Q: What does rMGGAC give for Cd1 I1 Sb1 (space group No. 11)?
A: The hole conductivity effective mass (directional harmonic mean) is 0.339 m₀.

Task: estimate the r2SCAN+D4 result for C1 O2 (space group No. 60) (remark: doubtful).
Answer: hole conductivity effective mass (directional harmonic mean) 3.591 m₀

Task: estimate the r2SCAN result for ordered Rb0.5K0.5C (space group No. 2) (remark: doubtful).
Answer: hole conductivity effective mass (directional harmonic mean) 5.297 m₀

Task: estimate the PBEsol result for Ge1 O6 Si2 (space group No. 21) (under biaxial strain of +1.6% in the (001) plane) (remark: doubtful).
Answer: hole conductivity effective mass (directional harmonic mean) 2.768 m₀

Q: What does PBEsol give for I1 O6 Sr1 Tl1 (space group No. 149) (remark: doubtful)?
A: The hole conductivity effective mass (directional harmonic mean) is 5.346 m₀.

Q: What does r2SCAN give for H1 Nb1 S1 Se1 (space group No. 160)?
A: The hole conductivity effective mass (directional harmonic mean) is 0.808 m₀.

Q: What does rVV10 give for As1 F1 O1 (space group No. 9) (under biaxial strain of +1% in the (100) plane)?
A: The hole conductivity effective mass (directional harmonic mean) is 1.481 m₀, the strain energy per atom is 0.483 meV per atom and the half-trace of the in-plane stress tensor (compression negative) is 0.459 GPa.

Q: What does r2SCAN give for ordered Mg0.25Hg0.25Zn0.5Te0.25Se0.75 (space group No. 8) (under biaxial strain of -3% in the (001) plane)?
A: The hole conductivity effective mass (directional harmonic mean) is 0.277 m₀, the strain energy per atom is 9.234 meV per atom and the half-trace of the in-plane stress tensor (compression negative) is -1.878 GPa.